Mo(110) surface covered by half a monolayer of oxygen on triply coordinated sites in a (2×1) pattern, reaction HfCl4 → HfCl3* + Cl* at a full inhibitor layer of aniline (bound by aniline → C6H6N* + ½ H2; 3.9 per nm²), less one molecule per cell,, 1.82 nm² surface unit cell, gas-phase pressure of 10 Pa by transition-state theory on optB88-vdW//r2SCAN+rVV10 (remark: not checked against measurements; from a constrained structure, not a true saddle; the product can fall back, so it assumes a further step that takes 1 s; the top may be a constrained point on the way into the layer; with estimated vibrations) -> log10(net TOF / s⁻¹) at 150 °C, without competing reactions -1.7, log10(net TOF / s⁻¹) at 250 °C, without competing reactions -3.9, log10(net TOF / s⁻¹) at 350 °C, without competing reactions -5.5
TiN(111), with a full layer of NH in the places of the next N versus amorphous SiO2 with 4.1 OH per nm², initial uptake of MoOCl4 with no inhibitor, precursor pressure of 10 Pa by transition-state theory on optB88-vdW//r2SCAN+rVV10 (no better than guessing on published processes) (remark: r2SCAN+rVV10 missed its lab check on sticking probabilities; first steps on ideal surfaces, not a film's selectivity; one patch of a glass that a learned potential made; the slab has a lower form; this approach missed its lab check on selectivity; uptake on NH-covered TiN may be too high) -> log10 of the adsorption rate ratio NH-covered TiN/SiO₂ at 250 °C 1.1, log10 of the adsorption rate ratio NH-covered TiN/SiO₂ at 400 °C 1.9, log10 of the adsorption rate ratio NH-covered TiN/SiO₂ at 550 °C 1.9
a-HfO₂ (6.7 OH/nm²), (cyclopentadienyl)trimethoxohafnium adsorbed on a full inhibitor layer of aniline (bound by aniline + OH* → C6H6N* + H2O; 4.2 per nm²), less one molecule per cell,, 1.19 nm² periodic slab model by optB88-vdW//r2SCAN+rVV10 (remark: not checked against measurements; it binds more strongly between the inhibitors; one patch of a glass that a learned potential made) -> non-dissociative adsorption energy (negative if bound) -1.21 eV
bare W(110), reaction HfCl4 → HfCl3* + Cl* at a full inhibitor layer of (dimethylamino)dimethyl(3,3,3-trifluoropropyl)silane (bound by SiMe2(C2H4CF3)(NMe2) → SiC6H13NF3* + CH3*; 1.3 per nm²), less one molecule per cell,, 1.48 nm² cell by r2SCAN+rVV10 -> interatomic distance between the reacting hafnium and chlorine atoms at the transition state 3.23 Å, interatomic distance between the reacting chlorine and tungsten atoms at the transition state 2.67 Å
bare TiN(100) slab, reaction [C4H7O2]* + Ru(EtCp)2 → EtCp* + [C4H7O2]Ru(EtCp)* (Ru(EtCp)2 = bis(ethylcyclopentadienyl)ruthenium) at a full inhibitor layer of butanoic acid (bound by nPrCOOH → C4H7O2* + ½ H2; 5.6 per nm²), 1.78 nm² surface unit cell, gas-phase pressure of 10 Pa by transition-state theory on optB88-vdW//r2SCAN+rVV10 (remark: not checked against measurements; from a constrained structure, not a true saddle; with estimated vibrations) -> base-10 logarithm of the unimolecular rate constant from the adsorbed state in s⁻¹ at 250 °C -63.6
a-SiO₂ (4.1 OH/nm²), RuO4 adsorbed on a full inhibitor layer of (dimethylamino)dimethyl(octyl)silane (bound by SiMe2(nOct)(NMe2) + H* → SiC10H23* + C2H7N; 2.8 per nm²), less one molecule per cell,, 1.45 nm² periodic slab model by transition-state theory on HSE06-D3(BJ)//r2SCAN+rVV10 (remark: not checked against measurements; a better pose may have been missed; one patch of a glass that a learned potential made; the reference layer relaxed to a lower form; the slab has a lower form; with estimated vibrations) -> Arrhenius parameter E_a of molecular desorption at 250 °C 0.37 eV, log10 of the rate constant for non-dissociative desorption in s⁻¹ at 150 °C 10.9, log10 of the rate constant for non-dissociative desorption in s⁻¹ at 250 °C 11.8, log10 of the rate constant for non-dissociative desorption in s⁻¹ at 350 °C 12.4
Si₀.₅Ge₀.₅(100)-(2×1) slab with one H adsorbed on each atom of the surface dimers, reaction Ge-H* + Hf(NEtMe)4 → Ge-Hf(NEtMe)3* + HNEtMe (Hf(NEtMe)4 = tetrakis(ethylmethylamido)hafnium), 1.22 nm² surface unit cell, gas-phase pressure of 10 Pa by transition-state theory on r2SCAN+rVV10 (remark: this method missed its lab check on sticking probabilities; crowded by its periodic images; one random arrangement of the alloy) -> Arrhenius E_a of the reaction from the adsorbed state at 250 °C 0.33 eV, log10 of the forward prefactor in s⁻¹ at 250 °C, with the adsorbed state as the initial state 13.0, base-10 logarithm of the unimolecular rate constant from the adsorbed state in s⁻¹ at 250 °C 9.9, log10 of the reverse rate constant in s⁻¹ at 250 °C 12.1, log10 of the reactive sticking probability at 250 °C -2.4
clean ruthenium (0001) surface, reaction Hf(MeCp)2Me2 → HfC7H10* + C6H7* + CH3* (in which further bonds part too; Hf(MeCp)2Me2 = dimethylbis(methylcyclopentadienyl)hafnium), 1.57 nm² periodic slab model by optB88-vdW//r2SCAN+rVV10 (remark: r2SCAN+rVV10 missed its lab check on barriers; a higher saddle may lie on the way; a lower path may exist; other bonds change too; the saddle may be that of another motion) -> ΔE‡ relative to the separated reactants -2.03 eV
native oxide of Co metal (wurtzite CoO(0001) model, 5.7 bridging OH groups per nm²), bis(ethylcyclopentadienyl)ruthenium adsorbed on a full inhibitor layer of butylphosphonic acid (bound by BuPO3H2 → PC4H10O3* + H*; 2.8 per nm²), 1.40 nm² periodic slab model by transition-state theory on r2SCAN+rVV10 (remark: not checked against measurements; with estimated vibrations) -> Arrhenius parameter E_a of molecular desorption at 250 °C 0.87 eV, log10 A (s⁻¹), molecular desorption, 250 °C 18.2, log10 of the rate constant for non-dissociative desorption in s⁻¹ at 150 °C 7.8, log10 of the rate constant for non-dissociative desorption in s⁻¹ at 250 °C 9.8, log10 of the rate constant for non-dissociative desorption in s⁻¹ at 350 °C 11.2
amorphous Si₃N₄, surface groups: 4.3 NH₂/nm² + 4.3 NH/nm², MoO2Cl2 adsorbed on a full inhibitor layer of octylphosphonic acid (bound by OctPO3H2 + NH2* → PC8H18O3* + NH3; 4.3 per nm²), 1.16 nm² surface unit cell, gas-phase pressure of 10 Pa by transition-state theory on r2SCAN+rVV10 (remark: not checked against measurements; one patch of a glass that a learned potential made; the slab has a lower form; with estimated vibrations) -> log10 of the fractional coverage of physisorbed or chemisorbed intact molecules in equilibrium with the gas at 400 °C, not counting reactions -10.5
a-MoO₃ surface (4.1 OH nm⁻²) representing the native oxide of molybdenum, reaction Mo(PhEt)2 → Mo(PhEt)* + PhEt (Mo(PhEt)2 = bis(ethylbenzene)molybdenum), 1.46 nm² surface unit cell, gas-phase pressure of 10 Pa by transition-state theory on HSE06-D3(BJ)//r2SCAN+rVV10 (remark: r2SCAN+rVV10 missed its lab check on sticking probabilities; a lower path may exist; an upper limit; from a constrained structure, not a true saddle; one patch of a glass that a learned potential made; with estimated vibrations) -> Arrhenius E_a of the reaction from the adsorbed state at 250 °C 0.95 eV, base-10 logarithm of the unimolecular rate constant from the adsorbed state in s⁻¹ at 250 °C 3.4, log10 of the reactive sticking probability at 250 °C 0.0
bare Cu(111), (cyclopentadienyl)tris(dimethylamido)hafnium adsorbed on a full inhibitor layer of (dimethylamino)dimethyl(octyl)silane (bound by SiMe2(nOct)(NMe2) → SiC12H28N* + ½ H2; 1.3 per nm²), less one molecule per cell,, 1.48 nm² cell, gas at 10 Pa by transition-state theory on rev-vdW-DF2//r2SCAN+rVV10 (remark: not checked against measurements; with estimated vibrations) -> log10 of the fractional coverage of physisorbed or chemisorbed intact molecules in equilibrium with the gas at 250 °C, not counting reactions -4.8
bare Ir(111), reaction HfCl4 → HfCl3* + Cl* at a full inhibitor layer of butanethiol (bound by BuSH → C4H9S* + ½ H2; 5.7 per nm²), less one molecule per cell,, 1.59 nm² cell, gas at 10 Pa by transition-state theory on r2SCAN+rVV10 (remark: not checked against measurements; the product can fall back, so it assumes a further step that takes 1 s; with estimated vibrations) -> log10(net TOF / s⁻¹) at 150 °C, without competing reactions -5.3, log10(net TOF / s⁻¹) at 250 °C, without competing reactions -6.6, log10(net TOF / s⁻¹) at 350 °C, without competing reactions -7.6
(OH + H)/Si(100)-(2×1) (1 OH and 1 H per dimer, all OH on the same side of the row), reaction O-H* + Ru(tmm)(CO)3 → O-Ru(CO)3(tmm·H)* (Ru(tmm)(CO)3 = tricarbonyl(trimethylenemethane)ruthenium), 1.18 nm² surface unit cell, gas-phase pressure of 10 Pa by transition-state theory on optB88-vdW//r2SCAN+rVV10 (remark: r2SCAN+rVV10 missed its lab check on sticking probabilities) -> Arrhenius E_a of the reaction from the adsorbed state at 250 °C 0.90 eV, base-10 logarithm of the unimolecular rate constant from the adsorbed state in s⁻¹ at 250 °C 3.6, log10 of the reverse rate constant in s⁻¹ at 250 °C 3.8, log10 of forward reaction events per site per second at 250 °C, disregarding the reverse reaction -4.1
clean platinum (111) surface, reaction [C2H3O2]* + Hf(NMe2)4 → NMe2* + [C2H3O2]Hf(NMe2)3* (Hf(NMe2)4 = tetrakis(dimethylamido)hafnium) at a full inhibitor layer of acetic acid (bound by AcOH → C2H3O2* + ½ H2; 7.2 per nm²), less one molecule per cell,, 1.67 nm² periodic slab model by r2SCAN+rVV10 (remark: not checked against measurements; from a constrained structure, not a true saddle) -> ΔE‡ relative to the separated reactants 2.05 eV, E_TS − E_IS, with the adsorbed state as initial state (IS) 3.27 eV
native-oxide model for ruthenium consisting of a disordered RuO₂ layer on Ru(0001) with 3.8 OH per square nanometre, HfCl4 adsorbed on a full inhibitor layer of butanethiol (bound by BuSH + OH* → C4H9S* + H2O; 3.8 per nm²), 1.57 nm² periodic slab model by transition-state theory on rev-vdW-DF2//r2SCAN+rVV10 (remark: not checked against measurements; its electronic state is in doubt; one patch of a glass that a learned potential made; with estimated vibrations) -> Arrhenius parameter E_a of molecular desorption at 250 °C 0.98 eV, log10 of the rate constant for non-dissociative desorption in s⁻¹ at 150 °C 7.1, log10 of the rate constant for non-dissociative desorption in s⁻¹ at 250 °C 9.3, log10 of the rate constant for non-dissociative desorption in s⁻¹ at 350 °C 10.8
amorphous Al2O3 with 7.2 OH per nm², Mo(CO)6 adsorbed on a full inhibitor layer of octylphosphonic acid (bound by OctPO3H2 → OctPO3H2*; 4.5 per nm²), 1.11 nm² cell, gas at 10 Pa by transition-state theory on optB88-vdW//r2SCAN+rVV10 (remark: not checked against measurements; one patch of a glass that a learned potential made; the reference layer relaxed to a lower form; the slab has a lower form; with estimated vibrations) -> log10 of the fractional coverage of physisorbed or chemisorbed intact molecules in equilibrium with the gas at 250 °C, not counting reactions -6.8
bare cubic TaN(100), distorted, reaction Hf(NMe2)4 → C8H23HfN4* + H* (by C-H scission, on the surface's metal atoms; Hf(NMe2)4 = tetrakis(dimethylamido)hafnium) at a full inhibitor layer of bis(dimethylamino)dimethylsilane (bound by SiMe2(NMe2)2 → SiC4H12N* + C2H6N*; 1.3 per nm²), 1.54 nm² cell by r2SCAN+rVV10 (remark: its electronic state is in doubt; the ideal slab's distortion is peculiar to this cell) -> interatomic distance between the reacting carbon and hydrogen atoms at the transition state 1.96 Å, interatomic distance between the reacting hydrogen and tantalum atoms at the transition state 1.89 Å, interatomic distance between the reacting carbon and tantalum atoms at the transition state 3.85 Å
rutile SnO₂(110) bearing 4.7 on-top (terminal) OH and 4.7 bridging OH per square nanometre, reaction O-H* + HfCp(NMe2)3 → O-Hf(NMe2)3* + CpH (with further changes of bonds; HfCp(NMe2)3 = (cyclopentadienyl)tris(dimethylamido)hafnium), 1.29 nm² surface unit cell, gas-phase pressure of 10 Pa by transition-state theory on r2SCAN+rVV10 (remark: this method missed its lab check on sticking probabilities; a higher saddle may lie on the way; a lower path may exist; an electron probably moves on adsorption; sensitive to the slab's thickness; with estimated vibrations) -> log10 of the forward prefactor in s⁻¹ at 250 °C, with the adsorbed state as the initial state 10.5, base-10 logarithm of the unimolecular rate constant from the adsorbed state in s⁻¹ at 250 °C 0.7
clean cobalt (0001) surface, reaction Ru(acac)3 → C15H20O6Ru* + H* (by C-H scission; Ru(acac)3 = tris(acetylacetonato)ruthenium), 1.47 nm² periodic slab model by RPBE//r2SCAN+rVV10 (remark: r2SCAN+rVV10 missed its lab check on barriers; a higher saddle may lie on the way) -> ΔE‡ relative to the separated reactants 3.24 eV
hydroxylated monoclinic ZrO2(-111), with 4.5 bridging OH per nm², carrying the product of O-H* + RuCpEt(CO)2 → O-RuEt(CO)2* + CpH, reaction RuEt(CO)2* + H2 → RuH(CO)2* + C2H6, 1.33 nm² cell by optB88-vdW//r2SCAN+rVV10 (remark: not checked against measurements; a higher saddle may lie on the way; the reference surface relaxed to a lower form) -> E_TS − E_IS, with the adsorbed state as initial state (IS) 0.75 eV, ΔE‡ relative to the separated reactants 0.64 eV
hydroxylated hexagonal La2O3(0001), with 10.0 OH per nm², reaction [C4H9S]* + Ru(EtCp)2 → EtCp* + [C4H9S]Ru(EtCp) (Ru(EtCp)2 = bis(ethylcyclopentadienyl)ruthenium) at a full inhibitor layer of butanethiol (bound by BuSH + OH* → C4H9S* + H2O; 5.8 per nm²), less one molecule per cell,, 1.20 nm² cell, gas at 10 Pa by transition-state theory on HSE06-D3(BJ)//r2SCAN+rVV10 (remark: not checked against measurements; from a constrained structure, not a true saddle; other bonds change too; the final products' energy is unknown; the slab has a lower form; the surface has many forms, and lower ones may exist; with estimated vibrations) -> log10(net TOF / s⁻¹) at 150 °C, without competing reactions -68.4, log10(net TOF / s⁻¹) at 250 °C, without competing reactions -55.7, log10(net TOF / s⁻¹) at 350 °C, without competing reactions -47.0
clean Ge(100)-p(2×2) with buckled dimers, reaction Si3H8 → SiH2(SiH3)* + SiH3*, 1.28 nm² periodic slab model by r2SCAN+rVV10 (remark: this method missed its lab check on barriers; a lower path may exist) -> E_TS − E_IS, with the adsorbed state as initial state (IS) 0.92 eV, ΔE‡ relative to the separated reactants 0.14 eV
hydroxylated (0001) face of hexagonal wurtzite ZnO with OH in bridging positions at 5.6 groups per nm², reaction O-H* + HfCl4 → O-HfCl3* + HCl at a full inhibitor layer of aniline (bound by aniline + OH* → C6H6N* + H2O; 4.9 per nm²), less one molecule per cell,, 1.44 nm² surface unit cell, gas-phase pressure of 10 Pa by transition-state theory on optB88-vdW//r2SCAN+rVV10 (remark: not checked against measurements; from a constrained structure, not a true saddle; other bonds change too; the polar slab has an unscreened field; the reference layer relaxed to a lower form; the true top may be higher; with estimated vibrations) -> log10(net TOF / s⁻¹) at 150 °C, without competing reactions -10.5, log10(net TOF / s⁻¹) at 250 °C, without competing reactions -8.7, log10(net TOF / s⁻¹) at 350 °C, without competing reactions -7.4